DFT results

tetragonal AgAlSe2 (P42/m) by r2SCAN => relative energy E_rel (reference: I-42d structure) 69.94 meV atom⁻¹
GeS2 (P42/nmc) by PET-MAD-S 1.6+D3(BJ) (machine-learned potential) => relative energy E_rel (reference: I-42d structure) 21.68 meV atom⁻¹
tetragonal SiSe2 (I4/mcm) by LDA (remark: doubtful: it includes the strain energy of another functional's geometry) => relative energy E_rel (reference: I-42d structure) 30.70 meV atom⁻¹
CuAu-ordered CuAlSe2 by r2SCAN+D3(BJ)-ATM => relative energy E_rel (reference: I-42d structure) 99.72 meV atom⁻¹